Ni₄Cu₅ (#139) by r²SCAN → electronic density of states near the Fermi level (within about 0.2 eV) 0.767 states/eV per atom, spin polarization around the Fermi energy -54.55 %, Hill shear modulus 71.35 GPa, E_VRH 189.5 GPa, elastic stiffness coefficient c11 314.9 GPa, elastic stiffness coefficient c12 84.10 GPa
ZnPb₄SeTe₄ (#44) by vdW-DF2 → harmonic mean of the directional hole effective masses 0.491 m₀
Nb₂Ir₂GaBi (#122), constrained to the Nb₂Co₂GaBi lattice by HSE → theoretical minimum vertical band gap 1.053 eV, Hill shear modulus 94.43 GPa, E_VRH 259.6 GPa, elastic stiffness coefficient c11 456.3 GPa, elastic stiffness coefficient c12 290.4 GPa, elastic stiffness coefficient c13 290.3 GPa
AsSeI (#12) by rVV10 (remark: without LO-TO splitting) → highest phonon wavenumber at q = 0 (without LO–TO splitting) 226 cm⁻¹
silicon phosphide (#160) by AFQMC → cohesive energy 4.316 eV per atom
BaEr₂CoO₅ (#71) by PBEsol+DMFT → max. long-lived d moment (PM state) 2.786 μB, instantaneous d-shell moment (maximum over sites) 2.833 μB
VW (#221) by r²SCAN → electronic density of states near the Fermi level (within about 0.2 eV) 0.819 states/eV per atom, Fermi-surface average of v_F 5.782 10⁵ m/s, Hill shear modulus 53.83 GPa, E_VRH 151.0 GPa, relative energy vs. the Cmmm polymorph -9.56 meV per atom, ν_H 0.403
Ga₃AlAsBi₃ (#25), constrained to the Ga₃AlPBi₃ lattice by GGA-PBEsol → Hill shear modulus 23.75 GPa, E_VRH 62.13 GPa, ν_H 0.308, polycrystalline P-wave velocity 3.537 km/s, aggregate shear-wave velocity V_S 1.863 km/s, Debye characteristic temperature from elastic data 203.2 K
Mg₄HgSe₅ (#166) by vdW-DF3-opt1 (remark: doubtful: it includes the strain energy of another functional's geometry) → enthalpy of formation -1.1 eV per atom
ZrNbO₄ (#47), constrained to the ZrTiO₄ lattice by r²SCAN → average nearest-neighbor distance 2.016 Å, mean distance between the niobium site and the 6 closest atoms 2.035 Å
Sc₃Ga₂N₅ (#119) by PET-MAD-S 1.6 (machine-learned potential) → enthalpy of formation -1.4 eV per atom
V₄Mn₃Ru (#47) by MACE-MPA-0 (machine-learned potential) (remark: without LO-TO splitting) → highest phonon wavenumber at q = 0 (without LO–TO splitting) 293 cm⁻¹
Mg₃Nb₂O₈ (#12), uniaxial strain ∥ [100]: -3% by mBJ → theoretical bandgap energy 5.0 eV
Ag₂SnCl₆ (#148) by r²SCAN+D3(BJ) → Hill shear modulus 9.56 GPa, E_VRH 24.70 GPa, elastic stiffness coefficient c11 43.64 GPa, elastic stiffness coefficient c12 22.67 GPa, elastic stiffness coefficient c13 7.98 GPa
Bi₆O₈Te (#148) by GGA-PBEsol → theoretical bandgap energy 1.7 eV
Hg₇Se₆Te (#160) by WC (remark: doubtful: it includes the strain energy of another functional's geometry) → enthalpy of formation -0.2 eV per atom
CuSn2Sb3 (Cm), +0.5% biaxial strain in the (001) plane by vdW-DF → electronic density of states near the Fermi level (within about 0.4 eV) 0.222 states/eV per atom
Ni₂InSn₃ (#132) by r²SCAN → enthalpy of formation -0.2 eV per atom
SrCa3Co2Ag2N2 (Fmmm) by OFR2 (remark: doubtful: it includes the strain energy of another functional's geometry) → enthalpy of formation -0.5 eV per atom
Sc₃CoAg₂ (#65), +1.2% biaxial strain parallel to (001) by HISS → theoretical bandgap energy 0.0 eV
LiGeBiSe₃ (#156) by MACE-MPA-0 (machine-learned potential) (remark: without LO-TO splitting) → highest phonon wavenumber at q = 0 (without LO–TO splitting) 243 cm⁻¹
Al₃S₄ (#12), constrained to the Sc₃S₄ lattice by GGA-PBEsol → theoretical bandgap energy 0.0 eV
YTaN₂ (#194) by HSE → theoretical bandgap energy 0.0 eV
NaAlSe₂ (#122), uniaxial strain ∥ [110]: +0.8% by r²SCAN+D3(BJ) → theoretical minimum vertical band gap 3.360 eV
La₂Pd₆In (#164) by SevenNet-0 (machine-learned potential) → atomic volume 21 Å³/atom
NaNbWO₆ (#113), +1% biaxial (001) strain at constant perpendicular cell length by r²SCAN → theoretical minimum vertical band gap 2.791 eV
Sr₄Li₃AgTe₄F₄ (#121) by CAM-B3LYP → theoretical minimum vertical band gap 6.156 eV
HfFe2 (Fd-3m), spins tetrahedral by GGA-PBEsol → average nearest-neighbor distance 2.570 Å
Rh₂NiCuAl₄ (#38), at 10 GPa by r²SCAN → atomic volume 12 Å³/atom
Zr2Al3 (Fdd2), -3% biaxial strain in the (001) plane by LAK → atomic volume 18 Å³/atom
CoAgSb6 (R-3) by HISS+SOC → theoretical bandgap energy 0.0 eV
Cu₄GeSb₃ (#221) by PET-OMAD-S (machine-learned potential) (remark: without LO-TO splitting) → highest phonon wavenumber at q = 0 (without LO–TO splitting) 182 cm⁻¹